Computed values

We ran DD-RSH-CAM on a Ni substitutional on As in alpha-arsenic(III) selenide (4e position, CN = 3 (Se), average neighbour distance 2.42 Å) (remark: this charge state isn't settled) and found that its nearest-neighbour distance dNN of Ni (neighbour: Se), charge -2 is 2.45 Å and its Δr(Ni) from the lattice site, q = -2 is 0.37 Å.